Simulation summary

HISS predicts that a threefold-coordinated Ge atom with one dangling bond and three Ge neighbours, near the interface between GeO₂ and Ge(110) (depth in Ge = 0.9 Å, relative to interface 1) (remark: one site in one model; the same calculation in HSE06 failed its lab check on Si and SiC) has a 0/-1 trap level above the germanium valence band edge of 0.39 eV.